| crystal | space group | system | theory | remark | result |
|---|---|---|---|---|---|
| CaZn3SeTe3 | R3m | -0.8% biaxial strain in the (0001) plane | DFT-LDA | - | calculated smallest direct gap 1.383 eV |
| LaYCu2S4 | P-3m1 | +1.5% biaxial strain in the (11-20) plane, other dimensions held | optB88-vdW | - | calculated smallest direct gap 2.103 eV |
| AlGa2LaSb4 | C2/m, no. 12 | - | MACE-MPA-0 (machine-learned potential) | - | lowest optical phonon at the zone centre (negative if imaginary) -36.55 cm⁻¹ |
| AlBN2 | P-4m2 | +2.25% shear strain between [100] and [001] | HSE06 hybrid DFT | - | calculated smallest direct gap 4.440 eV |
| NbRu2 | I4/mmm, no. 139 | - | HISS+SOC | - | calculated band gap 0.00 eV |
| Mg2SSe3Zn2 | Pmm2, no. 25 | - | PET-MAD-S 1.6 (machine-learned potential) | - | formation energy -1.20 eV/atom |
| GeNaSb | P6_3mc, no. 186 | -1% (0001) biaxial strain | PET-OMat-S (machine-learned potential) | - | lowest optical phonon at the zone centre (negative if imaginary) 28.32 cm⁻¹ |
| AsB2N | Pmn2_1, no. 31 | - | r2SCAN meta-GGA | - | formation energy -0.01 eV/atom |
| AuLaP2Zn | P3m1, no. 156 | constrained to the LaAuZnAs2 lattice | PET-OMat-S (machine-learned potential) | without LO-TO splitting | highest zone-center phonon 232 cm-1 |
| Cu2IrNi | P4mm, no. 99 | - | DFT (PBEsol) | without LO-TO splitting | highest zone-center phonon 271 cm-1 |
| AsCaCdSbSr | Cmc2_1, no. 36 | [100] axis strained uniaxially by +2% | r2SCAN meta-GGA | - | calculated band gap 1.00 eV |
| CuBC4N4 | P-43m | -0.8% biaxial strain in the (001) plane | r2SCAN meta-GGA | - | lowest optical phonon at the zone centre (negative if imaginary) 80.88 cm⁻¹; mean electronic relative permittivity 3.126; long-wavelength refractive index (mean over directions) 1.768; birefringence (extraordinary less ordinary index) 0.016 |
| Au3Sn | Pmmn, no. 59 | - | DFT (PBEsol) | - | density of states within about 0.2 eV of the Fermi level 0.257 states/eV per atom |
| CoCuPt2 | Pmmm, no. 47 | - | DFT (PBEsol) | - | Poisson's ratio (Hill average) 0.316; longitudinal speed of sound in a polycrystal 4.800 km/s; transverse speed of sound in a polycrystal 2.488 km/s; elastic Debye temperature 351.5 K |
| Pd6Pt2Ag | Immm | - | DFT (PBEsol) | - | bulk modulus 211 GPa |
| Cu4ZnZr | F-43m, no. 216 | - | r2SCAN meta-GGA | - | volume 13.6 Å³/atom |
| YRu2Ga2B | P4/mmm | - | SevenNet-l3i5 (machine-learned potential) | without LO-TO splitting | highest zone-center phonon 393 cm-1 |
| Ge3Si6Sn | R3m, no. 160 | +1.2% (0001) biaxial strain | r2SCAN meta-GGA | - | strain normal to the (0001) plane -0.445 % |
| Be3ZnSe4 | P-43m | +1.5% biaxial strain in the (110) plane, other dimensions held | r2SCAN+D4 | - | energy relative to the unstrained cell 4.771 meV/atom; mean in-plane stress, positive in tension 2.683 GPa |
| FeGe2 | I4/mcm | - | HSE06 hybrid DFT | - | magnetic moment 0.72 μB/atom |
| CaCl6GeNa2 | R3, no. 146 | at p = 0.5 GPa | DFT (PBEsol) | - | lowest optical phonon at the zone centre (negative if imaginary) 77.19 cm⁻¹; mean electronic relative permittivity 3.353; long-wavelength refractive index (mean over directions) 1.831; birefringence (extraordinary less ordinary index) 0.006 |
| FeV2 | P-3m1, no. 164 | - | HSE06 hybrid DFT | - | elastic constant C33 372.8 GPa; elastic constant C44 158.8 GPa; Poisson's ratio (Hill average) 0.286; longitudinal speed of sound in a polycrystal 7.467 km/s; transverse speed of sound in a polycrystal 4.087 km/s; elastic Debye temperature 596.4 K |
| GaAl3N2P2 | P3m1 | - | DFT-LDA | - | calculated band gap 0.00 eV |
| Ca8N4Se | F-43m, no. 216 | - | HSE06 hybrid DFT | - | lattice constant a 10.62 Å; density 2.524 g/cm³; mean distance to the nearest neighbour 2.481 Å; mean distance from Ca to its 3 nearest neighbours 2.466 Å |